First-principles data

Q: What does optB88-vdW//rev-vdW-DF2 give for BC/Ru(0001) (remark: the same calculation in rev-vdW-DF2 missed its lab check)?
A: The formation energy (against BH3(g), CH4(g) and H2(g)) is 0.26 eV.

Q: What does hybrid DFT (HSE06) give for an O vacancy in amorphous InGaZnO4 (cooled at 270 K/ps) (mean over 3 sites with 2 In + 2 Zn around the O site, Fermi level at the conduction band minimum, against ½O2) (remark: a learned potential made the glass; not checked against measurements)?
A: The formation energy (charge +2) is 3.09 eV.

Q: What does RPBE//rev-vdW-DF2 give for NH₂/Mo(110) (remark: the same calculation in rev-vdW-DF2 missed its lab check)?
A: The formation energy (against NH3(g) and H2(g)) is -0.73 eV.